Computed values

DFT-PBEsol predicts that LiCu2TaSeS3 [Imm2] has a CBM effective mass of 1.03 m_e.